First-principles data

the reaction CCC* → C2* + C* on Al-terminated γ-TiAl(110) was studied in harmonic transition-state theory on r²SCAN+rVV10//rev-vdW-DF2 (remark: the same calculation in rev-vdW-DF2 missed its lab check on barriers; the surface itself rearranges; a much lower path may exist; the slab's lower magnetic state isn't used), where its 200 °C forward rate constant, log10(k/s⁻¹) equals -5.0, its 300 °C forward rate constant, log10(k/s⁻¹) equals -1.8, its 400 °C forward rate constant, log10(k/s⁻¹) equals 0.5 and its log10 of the reverse reaction rate per site in s⁻¹ at unit coverages and 300 °C equals 1.9.
the dissociation of adsorbed CH2NH2 into adsorbed CH2NH and H on the Hf/N-terminated HfN(100) surface was studied in harmonic transition-state theory on optB88-vdW//rev-vdW-DF2 (remark: the same calculation in rev-vdW-DF2 missed its lab check on barriers; the program warned about an electronic state; the barrier may be too low, as DFT didn't follow the whole path), where its 200 °C forward rate constant, log10(k/s⁻¹) equals 1.1, its 300 °C forward rate constant, log10(k/s⁻¹) equals 3.1, its 400 °C forward rate constant, log10(k/s⁻¹) equals 4.5 and its log10 of the reverse reaction rate per site in s⁻¹ at unit coverages and 300 °C equals -1.0.
the reaction SiI2N(CH3)2* → N(CH3)2* + SiI2* on Si-terminated hexagonal MoSi2(10-11) was studied in harmonic transition-state theory on rev-vdW-DF2 (remark: this method missed its lab check on barriers; the barrier may be too low, as DFT didn't follow the whole path), where its 200 °C forward rate constant, log10(k/s⁻¹) equals 9.5, its 300 °C forward rate constant, log10(k/s⁻¹) equals 10.1 and its 400 °C forward rate constant, log10(k/s⁻¹) equals 10.6.
Within harmonic transition-state theory on rev-vdW-DF2, the reaction NH2* → NH* + H* on Si-terminated NiSi2(111) (remark: this method missed its lab check on barriers) is found to have a 200 °C forward rate constant, log10(k/s⁻¹) of -3.6, a 300 °C forward rate constant, log10(k/s⁻¹) of -0.9, a 400 °C forward rate constant, log10(k/s⁻¹) of 1.0 and a log10 of the reverse reaction rate per site in s⁻¹ at unit coverages and 300 °C of 7.1.
SiI3CH3(ads) → SiI2CH3(ads) + I(ads) on TiSi(210) (Si termination, b < c < a setting) was studied in harmonic transition-state theory on optB88-vdW//rev-vdW-DF2 (remark: the same calculation in rev-vdW-DF2 missed its lab check on barriers; an adsorbate has partly split; the saddle is mainly another motion than the bond's breaking), where its 200 °C forward rate constant, log10(k/s⁻¹) equals 12.2, its 300 °C forward rate constant, log10(k/s⁻¹) equals 12.2 and its 400 °C forward rate constant, log10(k/s⁻¹) equals 12.2.
the reaction Ni(CH3N(CH3)CH2C(CH3)O)(dmap)* → Ni(dmap)* + CH3N(CH3)CH2C(CH3)O* on Ni(111) (dmap: 1-dimethylamino-2-propoxide) was studied in harmonic transition-state theory on optB88-vdW//rev-vdW-DF2 (remark: the same calculation in rev-vdW-DF2 missed its lab check on barriers; no saddle was found on the path), where its 200 °C forward rate constant, log10(k/s⁻¹) equals 10.1, its 300 °C forward rate constant, log10(k/s⁻¹) equals 10.8, its 400 °C forward rate constant, log10(k/s⁻¹) equals 11.3 and its log10 of the reverse reaction rate per site in s⁻¹ at unit coverages and 300 °C equals 9.5.
Within harmonic transition-state theory on r²SCAN+rVV10//rev-vdW-DF2, the reaction Ir(EtCp)(chd)* + O* → Ir(EtCp)* + cyclo[CH(O)CHCH2CH2CHCH]* on Ir(111) (chd: 1,3-cyclohexadiene) (remark: the same calculation in rev-vdW-DF2 missed its lab check on barriers; the path may rise further; only an estimate, as no saddle converged) is found to have a log₁₀(k_1/s⁻¹), forward step, per site with θ = 1 for each adsorbed reactant, T = 200 °C of 1.0, a log₁₀(k_1/s⁻¹), forward step, per site with θ = 1 for each adsorbed reactant, T = 300 °C of 3.2, a log₁₀(k_1/s⁻¹), forward step, per site with θ = 1 for each adsorbed reactant, T = 400 °C of 4.8 and a log10 of the reverse reaction rate per site in s⁻¹ at unit coverages and 300 °C of -20.6.
Within harmonic transition-state theory on rev-vdW-DF2, the reaction OH* → H* + O* on Mo(110) precovered with 10.7 O per nm² (1.12 nm² cell) (remark: this method missed its lab check on clean surfaces' barriers; the layer has a lower arrangement that the search missed) is found to have a 200 °C forward rate constant, log10(k/s⁻¹) of 1.9, a 300 °C forward rate constant, log10(k/s⁻¹) of 3.8 and a 400 °C forward rate constant, log10(k/s⁻¹) of 5.2.